Crystal; Space group; Theory; Remark; Result
RbLiO₂; C2/m; r2SCAN; -; "self-trapping energy of the electron polaron 2.23 eV; depth of the electron polaron state below the conduction band minimum 3.73 eV"
KVO₂(OH)₂; P2₁2₁2₁; r2SCAN; -; "self-trapping energy of the electron polaron 1.61 eV; depth of the electron polaron state below the conduction band minimum 3.53 eV; V-centered electron polaron level depth 3.53 eV"
HgTiO₃; R3̄; r2SCAN; no self-trapped carrier was found; self-trapping energy of the electron polaron 0.00 eV
anatase TiO₂; I4₁/amd; r2SCAN; no self-trapped carrier was found; self-trapping energy of the electron polaron 0.00 eV
Tl₃InTiGeO₁₀; Pmc2₁; r2SCAN; no self-trapped carrier was found; self-trapping energy of the electron polaron 0.00 eV
Ba₇I₂F₁₂; P6̄; r2SCAN; -; "self-trapping energy of the electron polaron 0.18 eV; depth of the electron polaron state below the conduction band minimum 1.39 eV"
LiYF4; I41/a; r2SCAN+rVV10; -; "self-trapping energy of the electron polaron 1.34 eV; depth of the electron polaron state below the conduction band minimum 2.90 eV; activation energy for electron hopping 0.17 eV"
LiScSiO4; Pnma; r2SCAN; -; "self-trapping energy of the electron polaron 0.77 eV; depth of the electron polaron state below the conduction band minimum 1.92 eV"
Pb3HfO8; P2/c; r2SCAN; no self-trapped carrier was found; self-trapping energy of the electron polaron 0.00 eV
Cu₂MgTiO₄; Pmn2₁; r2SCAN; no self-trapped carrier was found; self-trapping energy of the electron polaron 0.00 eV
NaTaTeO₆; P312; r2SCAN; -; "self-trapping energy of the electron polaron 0.28 eV; depth of the electron polaron state below the conduction band minimum 1.53 eV; self-trapping energy E_ST of an electron polaron on a metal or metalloid atom 0.28 eV"
HfTi2O6; I41/amd; r2SCAN; no self-trapped carrier was found; self-trapping energy of the electron polaron 0.00 eV